{"compound": "β-Ga2O3", "space_group": "C2/m", "system": "Cl on O's site next to Mg on Ga's site, charge 0, on the Ga site with 6 O at 1.94 to 2.07 Å and the O site with 3 Ga at 1.84 to 1.94 Å, atom: Cl with 2 Ga at 2.24 to 2.38 Å, 1 Mg at 2.40 Å and 3 O at 2.84 to 2.87 Å, part of the defect", "method": "r2SCAN ΔSCF", "remark": "such values missed their lab check, which had only other elements", "core-level Cl 2p binding-energy shift (relative to Cl on O's site at charge +1) [eV]": -0.45, "initial-state part of the Cl 2p shift (relative to Cl on O's site at charge +1) [eV]": -0.59, "final-state (screening) part of the Cl 2p shift (relative to Cl on O's site at charge +1) [eV]": 0.14}
{"compound": "monoclinic ZrO2", "space_group": "P21/c, monoclinic", "system": "Cl–Sr defect pair (Cl_O–Sr_Zr), charge +3, on the O site with 3 Zr at 2.05 to 2.16 Å, atom: Cl with 4 O at 1.71 to 2.11 Å, 3 Zr at 2.55 to 3.11 Å and 1 Sr at 3.09 Å, part of the defect", "method": "HSE06 ΔSCF on r2SCAN geometries", "remark": "such values missed their lab check, which had only other elements", "core-level Cl 2p binding-energy shift (relative to Cl on O's site at charge +1) [eV]": 4.65}